Computed values

## Al2Fe7 (P-3m1), +3.6% biaxial strain in the (0001) plane
optB88-vdW results
density of electronic states g(E) within roughly 0.2 eV on either side of the Fermi level: 0.750 states/eV per atom
spin polarisation near the Fermi level: -25.01 %
highest spin moment of any atom: 2.423 μB